First-principles data

- Cu2In2Te3S in C2, at 300 K: r²SCAN+rVV10 lattice thermal conductivity within one 100 nm grain (a) 2.8 W/(m K), lattice thermal conductivity within one 100 nm grain (b) 2.8 W/(m K), lattice thermal conductivity within one 100 nm grain (c) 2.8 W/(m K)
- TiCaTeO$_6$ in P312: DFT-r2SCAN largest longitudinal e 0.10 C/m², largest longitudinal d 1.2 pC/N, largest shear d 3.8 pC/N, size of hydrostatic d 0.0 pC/N, largest longitudinal g 8.2 mV m/N, largest thickness coupling k2 0.0 %
- InCuO$_3$ in R3m: DFT-r2SCAN (remark: without LO-TO splitting) top optical phonon 648 cm⁻¹
- Rb$_2$LiLaB$_2$O$_6$ in P2$_1$/c: DFT-r2SCAN rms displacement at 298 K (O, a) 0.100 Å, rms displacement at 298 K (O, b) 0.122 Å, rms displacement at 298 K (O, c) 0.127 Å
- RhGaMgO$_4$ in Imma, calculated at 300 K: DFT-r2SCAN median free path (heat carriers) 210 nm, median speed (heat carriers) 3.7 km/s, median lifetime (heat carriers) 49 ps
- niobium(IV) oxide (NbO$_2$) in P2/c: r²SCAN + spin-orbit coupling (remark: The undoped crystal's own electrons and holes change the coefficient by 10 μV/K or more up to 10²¹ per cm³ at 300 K, up to 10²¹ at 600 K and up to 10²¹ at 900 K, and the second set's often at heavier doping and lower temperature too. Those values, of which some even have their sign reversed, hang on the overlap, and on giving electrons and holes the same relaxation time. r2SCAN can close a real gap) undoped Seebeck coefficient (third, 300 K) -17 μV/K, undoped Seebeck coefficient (third, 600 K) -43 μV/K, undoped Seebeck coefficient (third, 900 K) -61 μV/K
- divanadium trisulfate (V$_2$(SO$_4$)$_3$) in C2/c: r²SCAN+U rms displacement at 298 K (O, a) 0.109 Å, rms displacement at 298 K (O, b) 0.113 Å, rms displacement at 298 K (O, c) 0.106 Å
- InAsS4 in I-4: r²SCAN+rVV10 and r²SCAN (remark: signs depend on the cell's orientation) piezoelectric stress coefficient (e14) 0.00 C/m², piezoelectric stress coefficient (e15) -0.03 C/m², piezoelectric stress coefficient (e31) -0.19 C/m², piezoelectric stress coefficient (e36) -0.24 C/m²